Within transition-state theory on PBE0-D3(BJ), the gas-phase reaction ZnEt2 + NH3 → ZnEt(NH2) + C2H6 (remark: not checked against measurements; the barrier from the reactants' complex may be much higher) is found to have a log10 of the rate per molecule in s⁻¹ at a co-reactant partial pressure of 100 Pa and 200 °C of -8.1, a log10 of the rate per molecule in s⁻¹ at a co-reactant partial pressure of 100 Pa and 300 °C of -6.2 and a log10 of the rate per molecule in s⁻¹ at a co-reactant partial pressure of 100 Pa and 400 °C of -4.8. Within transition-state theory on ωB97M(2)//PBE0-D3(BJ), the gas-phase reaction Mn(MeCp)(CO)3 + HF → MnF(CO)3 + MeCpH (remark: not checked against measurements; the saddle lies below the separated products; far from the other functionals; the barrier from the reactants' complex may be much higher) is found to have a log10 of the rate per molecule in s⁻¹ at a co-reactant partial pressure of 100 Pa and 200 °C of -20.7, a log10 of the rate per molecule in s⁻¹ at a co-reactant partial pressure of 100 Pa and 300 °C of -16.5 and a log10 of the rate per molecule in s⁻¹ at a co-reactant partial pressure of 100 Pa and 400 °C of -13.6. Within transition-state theory on ωB97M(2)//PBE0-D3(BJ), the gas-phase reaction ZrCp(NMe2)3 + HF → ZrF(NMe2)3 + CpH (remark: not checked against measurements; the barrier from the reactants' complex may be much higher) is found to have a log10 of the rate per molecule in s⁻¹ at a co-reactant partial pressure of 100 Pa and 200 °C of -2.1, a log10 of the rate per molecule in s⁻¹ at a co-reactant partial pressure of 100 Pa and 300 °C of -1.2 and a log10 of the rate per molecule in s⁻¹ at a co-reactant partial pressure of 100 Pa and 400 °C of -0.6. the gas-phase reaction Mo(NMe2)6 + NH3 → Mo(NH2)(NMe2)5 + HNMe2 was studied in transition-state theory on ωB97M-V//PBE0-D3(BJ) (remark: not checked against measurements; the barrier from the reactants' complex may be much higher), where its log10 of the rate per molecule in s⁻¹ at a co-reactant partial pressure of 100 Pa and 200 °C equals -26.9, its log10 of the rate per molecule in s⁻¹ at a co-reactant partial pressure of 100 Pa and 300 °C equals -21.9 and its log10 of the rate per molecule in s⁻¹ at a co-reactant partial pressure of 100 Pa and 400 °C equals -18.3. Within transition-state theory on ωB97M-V//PBE0-D3(BJ), the gas-phase reaction AlMe2(OiPr) + NH3 → AlMe(NH2)(OiPr) + CH4 (remark: not checked against measurements; the barrier from the reactants' complex may be much higher) is found to have a log10 of the rate per molecule in s⁻¹ at a co-reactant partial pressure of 100 Pa and 200 °C of -1.3, a log10 of the rate per molecule in s⁻¹ at a co-reactant partial pressure of 100 Pa and 300 °C of -0.6 and a log10 of the rate per molecule in s⁻¹ at a co-reactant partial pressure of 100 Pa and 400 °C of -0.2. the gas-phase reaction Pt(MeCp)Me3 + H2O → Pt(MeCp)Me2(OH) + CH4 was studied in transition-state theory on ωB97M(2)//PBE0-D3(BJ) (remark: not checked against measurements; the barrier from the reactants' complex may be much higher), where its log10 of the rate per molecule in s⁻¹ at a co-reactant partial pressure of 100 Pa and 200 °C equals -18.9, its log10 of the rate per molecule in s⁻¹ at a co-reactant partial pressure of 100 Pa and 300 °C equals -15.2 and its log10 of the rate per molecule in s⁻¹ at a co-reactant partial pressure of 100 Pa and 400 °C equals -12.5. Within transition-state theory on r2SCAN-D4//PBE0-D3(BJ), the gas-phase reaction Ru(acac)3 + H2 → RuH(acac)2 + Hacac (acac: acetylacetonato) (remark: not checked against measurements; the saddle lies below the separated products; oxidative addition wasn't searched) is found to have a log10 of the rate per molecule in s⁻¹ at a co-reactant partial pressure of 100 Pa and 200 °C of -6.9, a log10 of the rate per molecule in s⁻¹ at a co-reactant partial pressure of 100 Pa and 300 °C of -5.0 and a log10 of the rate per molecule in s⁻¹ at a co-reactant partial pressure of 100 Pa and 400 °C of -3.6. the gas-phase reaction TiCl4 + H2 → TiHCl3 + HCl was studied in transition-state theory on ωB97M(2)//PBE0-D3(BJ) (remark: not checked against measurements), where its log10 of the rate per molecule in s⁻¹ at a co-reactant partial pressure of 100 Pa and 200 °C equals -14.5, its log10 of the rate per molecule in s⁻¹ at a co-reactant partial pressure of 100 Pa and 300 °C equals -11.1 and its log10 of the rate per molecule in s⁻¹ at a co-reactant partial pressure of 100 Pa and 400 °C equals -8.7. Within transition-state theory on r2SCAN-D4//PBE0-D3(BJ), the gas-phase reaction La(iPr-amd)3 + H2O → La(OH)(iPr-amd)2 + HiPr-amd (iPr-amd: N,N'-diisopropylacetamidinato) (remark: not checked against measurements; the saddle lies below the separated products; the reactants first form a complex; the barrier from the reactants' complex may be much higher; at the collision or kT/h limit) is found to have a log10 of the rate per molecule in s⁻¹ at a co-reactant partial pressure of 100 Pa and 300 °C of 6.9. Within transition-state theory on CCSD(T)//PBE0-D3(BJ), the gas-phase reaction AsMe3 + H2O → AsMe2(OH) + CH4 (remark: not checked against measurements; the barrier from the reactants' complex may be much higher) is found to have a log10 of the rate per molecule in s⁻¹ at a co-reactant partial pressure of 100 Pa and 200 °C of -26.1, a log10 of the rate per molecule in s⁻¹ at a co-reactant partial pressure of 100 Pa and 300 °C of -21.0 and a log10 of the rate per molecule in s⁻¹ at a co-reactant partial pressure of 100 Pa and 400 °C of -17.4. the gas-phase reaction SiH3Cl + H2O → SiH2Cl(OH) + H2 was studied in transition-state theory on r2SCAN-D4//PBE0-D3(BJ) (remark: not checked against measurements; the barrier from the reactants' complex may be much higher), where its log10 of the rate per molecule in s⁻¹ at a co-reactant partial pressure of 100 Pa and 200 °C equals -9.7, its log10 of the rate per molecule in s⁻¹ at a co-reactant partial pressure of 100 Pa and 300 °C equals -7.4 and its log10 of the rate per molecule in s⁻¹ at a co-reactant partial pressure of 100 Pa and 400 °C equals -5.8. Within transition-state theory on PBE0-D3(BJ), the gas-phase reaction MoEt6 + NH3 → MoEt5(NH2) + C2H6 (remark: not checked against measurements; the barrier from the reactants' complex may be much higher) is found to have a log10 of the rate per molecule in s⁻¹ at a co-reactant partial pressure of 100 Pa and 200 °C of -7.8, a log10 of the rate per molecule in s⁻¹ at a co-reactant partial pressure of 100 Pa and 300 °C of -6.0 and a log10 of the rate per molecule in s⁻¹ at a co-reactant partial pressure of 100 Pa and 400 °C of -4.7. Within transition-state theory on r2SCAN-D4//PBE0-D3(BJ), the gas-phase reaction Si3H8 + H2O → SiH(SiH3)2(OH) + H2 (remark: not checked against measurements; the barrier from the reactants' complex may be much higher) is found to have a log10 of the rate per molecule in s⁻¹ at a co-reactant partial pressure of 100 Pa and 200 °C of -12.1, a log10 of the rate per molecule in s⁻¹ at a co-reactant partial pressure of 100 Pa and 300 °C of -9.5 and a log10 of the rate per molecule in s⁻¹ at a co-reactant partial pressure of 100 Pa and 400 °C of -7.7. the gas-phase reaction PdCp(allyl) + H2 → PdCpH + propene was studied in transition-state theory on ωB97M-V//PBE0-D3(BJ) (remark: not checked against measurements; oxidative addition wasn't searched), where its log10 of the rate per molecule in s⁻¹ at a co-reactant partial pressure of 100 Pa and 200 °C equals -10.4, its log10 of the rate per molecule in s⁻¹ at a co-reactant partial pressure of 100 Pa and 300 °C equals -7.8 and its log10 of the rate per molecule in s⁻¹ at a co-reactant partial pressure of 100 Pa and 400 °C equals -6.0. Within transition-state theory on PBE0-D3(BJ), the gas-phase reaction Rh(thd)(C2H4)2 + H2 → RhH(C2H4)2 + Hthd (thd: 2,2,6,6-tetramethyl-3,5-heptanedionato) (remark: not checked against measurements; the saddle lies below the separated products; oxidative addition wasn't searched) is found to have a log10 of the rate per molecule in s⁻¹ at a co-reactant partial pressure of 100 Pa and 200 °C of -7.1, a log10 of the rate per molecule in s⁻¹ at a co-reactant partial pressure of 100 Pa and 300 °C of -5.1 and a log10 of the rate per molecule in s⁻¹ at a co-reactant partial pressure of 100 Pa and 400 °C of -3.6. Within transition-state theory on CCSD(T)//PBE0-D3(BJ), the gas-phase reaction Ru(EtCp)(dmpd) + NH3 → Ru(EtCp)(NH2) + Hdmpd (dmpd: 2,4-dimethylpentadienyl) (remark: not checked against measurements; the saddle lies below the separated products; the barrier from the reactants' complex may be much higher) is found to have a log10 of the rate per molecule in s⁻¹ at a co-reactant partial pressure of 100 Pa and 200 °C of -14.4, a log10 of the rate per molecule in s⁻¹ at a co-reactant partial pressure of 100 Pa and 300 °C of -10.1 and a log10 of the rate per molecule in s⁻¹ at a co-reactant partial pressure of 100 Pa and 400 °C of -7.0. Within transition-state theory on CCSD(T)//PBE0-D3(BJ), the gas-phase reaction PdCp(allyl) + H2 → Pd(allyl)H + CpH (remark: not checked against measurements; the saddle lies below the separated products; oxidative addition wasn't searched) is found to have a log10 of the rate per molecule in s⁻¹ at a co-reactant partial pressure of 100 Pa and 200 °C of -8.5, a log10 of the rate per molecule in s⁻¹ at a co-reactant partial pressure of 100 Pa and 300 °C of -6.3 and a log10 of the rate per molecule in s⁻¹ at a co-reactant partial pressure of 100 Pa and 400 °C of -4.8. the gas-phase reaction MoCl5 + H2O → MoCl4(OH) + HCl was studied in transition-state theory on PBE0-D3(BJ) (remark: not checked against measurements; the barrier from the reactants' complex may be much higher), where its log10 of the rate per molecule in s⁻¹ at a co-reactant partial pressure of 100 Pa and 200 °C equals 0.7, its log10 of the rate per molecule in s⁻¹ at a co-reactant partial pressure of 100 Pa and 300 °C equals 1.0 and its log10 of the rate per molecule in s⁻¹ at a co-reactant partial pressure of 100 Pa and 400 °C equals 1.3. the gas-phase reaction Bi(OMe)3 + NH3 → Bi(NH2)(OMe)2 + MeOH was studied in transition-state theory on CCSD(T)//PBE0-D3(BJ) (remark: not checked against measurements; the barrier from the reactants' complex may be much higher), where its log10 of the rate per molecule in s⁻¹ at a co-reactant partial pressure of 100 Pa and 200 °C equals -1.9, its log10 of the rate per molecule in s⁻¹ at a co-reactant partial pressure of 100 Pa and 300 °C equals -1.2 and its log10 of the rate per molecule in s⁻¹ at a co-reactant partial pressure of 100 Pa and 400 °C equals -0.6. the gas-phase reaction Ru(acac)3 + HF → RuF(acac)2 + Hacac (acac: acetylacetonato) was studied in transition-state theory on r2SCAN-D4//PBE0-D3(BJ) (remark: not checked against measurements; the saddle lies below the separated products; the barrier from the reactants' complex may be much higher), where its log10 of the rate per molecule in s⁻¹ at a co-reactant partial pressure of 100 Pa and 200 °C equals -5.1, its log10 of the rate per molecule in s⁻¹ at a co-reactant partial pressure of 100 Pa and 300 °C equals -3.7 and its log10 of the rate per molecule in s⁻¹ at a co-reactant partial pressure of 100 Pa and 400 °C equals -2.8. Within transition-state theory on CCSD(T)//PBE0-D3(BJ), the gas-phase reaction WBr5 + SiH4 → WHBr4 + SiH3Br (remark: not checked against measurements; spin-orbit coupling is treated only roughly) is found to have a log10 of the rate per molecule in s⁻¹ at a co-reactant partial pressure of 100 Pa and 200 °C of -3.9, a log10 of the rate per molecule in s⁻¹ at a co-reactant partial pressure of 100 Pa and 300 °C of -2.7 and a log10 of the rate per molecule in s⁻¹ at a co-reactant partial pressure of 100 Pa and 400 °C of -1.9. Within transition-state theory on r2SCAN-D4//PBE0-D3(BJ), the gas-phase reaction Ga(NEtMe)3 + HF → GaF(NEtMe)2 + HNEtMe (remark: not checked against measurements; the reactants first form a complex; the barrier from the reactants' complex may be much higher; at the collision or kT/h limit) is found to have a log10 of the rate per molecule in s⁻¹ at a co-reactant partial pressure of 100 Pa and 200 °C of 6.9 and a log10 of the rate per molecule in s⁻¹ at a co-reactant partial pressure of 100 Pa and 300 °C of 6.9. Within transition-state theory on ωB97M-V//PBE0-D3(BJ), the gas-phase reaction TiCp(NMe2)3 + NH3 → TiCp(NH2)(NMe2)2 + HNMe2 (remark: not checked against measurements; the barrier from the reactants' complex may be much higher) is found to have a log10 of the rate per molecule in s⁻¹ at a co-reactant partial pressure of 100 Pa and 200 °C of -7.1, a log10 of the rate per molecule in s⁻¹ at a co-reactant partial pressure of 100 Pa and 300 °C of -5.6 and a log10 of the rate per molecule in s⁻¹ at a co-reactant partial pressure of 100 Pa and 400 °C of -4.5. the gas-phase reaction Hf(NEt2)4 + H2S → Hf(NEt2)3(SH) + HNEt2 was studied in transition-state theory on ωB97M-V//PBE0-D3(BJ) (remark: not checked against measurements; the barrier from the reactants' complex may be much higher), where its log10 of the rate per molecule in s⁻¹ at a co-reactant partial pressure of 100 Pa and 200 °C equals 0.4, its log10 of the rate per molecule in s⁻¹ at a co-reactant partial pressure of 100 Pa and 300 °C equals 0.6 and its log10 of the rate per molecule in s⁻¹ at a co-reactant partial pressure of 100 Pa and 400 °C equals 0.7. Within transition-state theory on r2SCAN-D4//PBE0-D3(BJ), the gas-phase reaction TeF2 + NH3 → TeF(NH2) + HF (remark: not checked against measurements; the barrier from the reactants' complex may be much higher) is found to have a log10 of the rate per molecule in s⁻¹ at a co-reactant partial pressure of 100 Pa and 200 °C of -3.1, a log10 of the rate per molecule in s⁻¹ at a co-reactant partial pressure of 100 Pa and 300 °C of -2.1 and a log10 of the rate per molecule in s⁻¹ at a co-reactant partial pressure of 100 Pa and 400 °C of -1.5. the gas-phase reaction Ti(C5Me5)(OMe)3 + H2 → Ti(C5Me5)H(OMe)2 + MeOH was studied in transition-state theory on ωB97M-V//PBE0-D3(BJ) (remark: not checked against measurements), where its log10 of the rate per molecule in s⁻¹ at a co-reactant partial pressure of 100 Pa and 200 °C equals -11.2, its log10 of the rate per molecule in s⁻¹ at a co-reactant partial pressure of 100 Pa and 300 °C equals -8.6 and its log10 of the rate per molecule in s⁻¹ at a co-reactant partial pressure of 100 Pa and 400 °C equals -6.8. Within transition-state theory on ωB97M(2)//PBE0-D3(BJ), the gas-phase reaction Ga(Me-amd) + H2O → Ga(OH) + HMe-amd (Me-amd: N,N'-dimethylacetamidinato) (remark: not checked against measurements; the saddle lies below the separated products; the reactants first form a complex; the barrier from the reactants' complex may be much higher) is found to have a log10 of the rate per molecule in s⁻¹ at a co-reactant partial pressure of 100 Pa and 200 °C of 3.6, a log10 of the rate per molecule in s⁻¹ at a co-reactant partial pressure of 100 Pa and 300 °C of 3.3 and a log10 of the rate per molecule in s⁻¹ at a co-reactant partial pressure of 100 Pa and 400 °C of 3.1. the gas-phase reaction BH3 + HF → BH2F + H2 was studied in transition-state theory on r2SCAN-D4//PBE0-D3(BJ) (remark: not checked against measurements; the barrier from the reactants' complex may be much higher), where its log10 of the rate per molecule in s⁻¹ at a co-reactant partial pressure of 100 Pa and 200 °C equals 2.0, its log10 of the rate per molecule in s⁻¹ at a co-reactant partial pressure of 100 Pa and 300 °C equals 2.3 and its log10 of the rate per molecule in s⁻¹ at a co-reactant partial pressure of 100 Pa and 400 °C equals 2.5. Within transition-state theory on ωB97M(2)//PBE0-D3(BJ), the gas-phase reaction HfCp2Me2 + NH3 → HfCpMe2(NH2) + CpH (remark: not checked against measurements; the barrier from the reactants' complex may be much higher) is found to have a log10 of the rate per molecule in s⁻¹ at a co-reactant partial pressure of 100 Pa and 200 °C of -14.5, a log10 of the rate per molecule in s⁻¹ at a co-reactant partial pressure of 100 Pa and 300 °C of -11.5 and a log10 of the rate per molecule in s⁻¹ at a co-reactant partial pressure of 100 Pa and 400 °C of -9.3. the gas-phase reaction GaBr3 + H2S → GaBr2(SH) + HBr was studied in transition-state theory on ωB97M(2)//PBE0-D3(BJ) (remark: not checked against measurements; the saddle lies below the separated products; the barrier from the reactants' complex may be much higher), where its log10 of the rate per molecule in s⁻¹ at a co-reactant partial pressure of 100 Pa and 200 °C equals -0.8, its log10 of the rate per molecule in s⁻¹ at a co-reactant partial pressure of 100 Pa and 300 °C equals -0.2 and its log10 of the rate per molecule in s⁻¹ at a co-reactant partial pressure of 100 Pa and 400 °C equals 0.3. Within transition-state theory on r2SCAN-D4//PBE0-D3(BJ), the gas-phase reaction AlMe2Cl + NH3 → AlMeCl(NH2) + CH4 (remark: not checked against measurements; the barrier from the reactants' complex may be much higher) is found to have a log10 of the rate per molecule in s⁻¹ at a co-reactant partial pressure of 100 Pa and 200 °C of 2.4, a log10 of the rate per molecule in s⁻¹ at a co-reactant partial pressure of 100 Pa and 300 °C of 2.4 and a log10 of the rate per molecule in s⁻¹ at a co-reactant partial pressure of 100 Pa and 400 °C of 2.5. Within transition-state theory on r2SCAN-D4//PBE0-D3(BJ), the gas-phase reaction SiH3(NsBu2) + H2O → SiH2(NsBu2)(OH) + H2 (remark: not checked against measurements; the barrier from the reactants' complex may be much higher) is found to have a log10 of the rate per molecule in s⁻¹ at a co-reactant partial pressure of 100 Pa and 200 °C of -11.5, a log10 of the rate per molecule in s⁻¹ at a co-reactant partial pressure of 100 Pa and 300 °C of -9.2 and a log10 of the rate per molecule in s⁻¹ at a co-reactant partial pressure of 100 Pa and 400 °C of -7.6.